## alpha-aluminium
DFT (LDA) results
remark: doubtful
electronic density of states near the Fermi level (within about 0.4 eV): 0.369 states/eV per atom
Voigt–Reuss–Hill shear modulus: 29.80 GPa
aggregate Young's modulus Y (VRH): 79.86 GPa
stiffness matrix element C11: 108.9 GPa
stiffness matrix element C12: 70.11 GPa
νH: 0.340
observed: shear modulus 26.2 GPa (fcc, 99.996 mass% purity), Young's modulus 71 GPa (face-centered cubic), C11 108 GPa (fcc, single crystal, 298 K), C12 62 GPa (fcc, single crystal, 298 K), Poisson's ratio 0.346 (300 K)

## Mn7S3Te4 in No. 44, at the lattice parameters of Zn7S3Te4
DFT (r2SCAN) results
electronic density of states near the Fermi level (within about 0.4 eV): 0.241 states/eV per atom
spin polarisation in the vicinity of the Fermi level: -50.98 %
maximum atom-resolved spin moment: 4.495 μB

## manganese tetrathiomolybdate in No. 10
rVV10 results
remark: doubtful
electronic density of states near the Fermi level (within about 0.4 eV): 0.517 states/eV per atom
spin polarisation in the vicinity of the Fermi level: -9.82 %
highest Γ-point phonon frequency of the simulation cell: 369.8 1/cm
maximum atom-resolved spin moment: 2.244 μB

## iron monogermanide in No. 221
PBEsol+SOC results
remark: doubtful
electronic density of states near the Fermi level (within about 0.4 eV): 0.618 states/eV per atom